Calculated properties

| crystal | symmetry | system | theory | remark | result |
|---|---|---|---|---|---|
| 1T-HfS2 | P-3m1 | interstitial Mo, with the pure elements as reservoirs | rev-vdW-DF2 with HSE06 band edges | a lower state may be missing; not checked against measurements | E_form (E_F at midgap) 0.09 eV; stable charge state q at midgap E_F 2 e |
| beta-Ga2O3 | - | platinum incorporated on the gallium sublattice, Wyckoff position 4i, 6-fold coordinated by O at 2.00 Å on average, Δμ_i = 0 for all elements (elemental references) | HSE06 | a lower state may be missing; a hybrid suits this metal reservoir poorly; not checked against measurements | E_form (E_F at midgap) 3.54 eV; stable charge state q at midgap E_F 1 e; formation energy in the +2 charge state with the Fermi level at the valence band maximum 1.32 eV; formation energy in the +1 charge state with the Fermi level at the valence band maximum 1.43 eV; formation energy in the 0 charge state with the Fermi level at the valence band maximum 4.96 eV; formation energy in the -1 charge state with the Fermi level at the valence band maximum 9.01 eV |
| α-As2Se3 | - | sodium incorporated on the arsenic sublattice, 4e site, 3 × Se at avg. 2.42 Å, all Δμ = 0 vs. the pure elements | HSE06 | not checked against measurements | E_form (E_F at midgap) -0.82 eV; stable charge state q at midgap E_F 0.00 e; formation energy in the +2 charge state with the Fermi level at the valence band maximum -1.88 eV; formation energy in the 0 charge state with the Fermi level at the valence band maximum -0.82 eV; formation energy in the -2 charge state with the Fermi level at the valence band maximum 1.92 eV |
| cubic In2O3 | - | strontium incorporated on the indium sublattice, Wyckoff site 8a, coordination number 6 with O ligands, mean distance 2.18 Å, each chemical potential equal to the energy per atom of the pure element | r²SCAN with HSE06 band edges | not checked against measurements | E_form (E_F at midgap) 0.00 eV; stable charge state q at midgap E_F -1 e |